Computed values

* Co5PtAl8 (space group P2/m): GAM (remark: doubtful: it includes the strain energy of another functional's geometry) energy of mixing from Pt3Al4 and Co3Al4 in the R-3m structure -6.516 meV/atom